Calculated properties

formula & space group & theory & remark & mean density of states in a window of roughly ±0.4 eV centred on EF [states/eV per atom] & degree of spin polarisation around EF [%] & largest atomic spin magnetic moment [μB] \\
\hline
tetragonal Ca2CoPt3Si4 & P-4m2 & HISS & doubtful: the cells may be in different spin or electronic states, so their differences needn't come from the stated change & 0.308 & 2.63 & 1.296 \\